formula	symmetry	case	theory	result
NiCu3Ag2	P-3m1	-	DFT-HSE06	enthalpy of formation 0.16 eV/atom
CsKRb₂Mg₄P₄	I4mm	+2% biaxial strain in the (100) plane	r²SCAN+D3(BJ)-ATM	lowest q = 0 optical phonon frequency ν_opt (minus sign if imaginary) 59.94 cm^-1; relative permittivity ε_r (electronic contribution, averaged over directions) 5.527; direction-averaged n(0) 2.351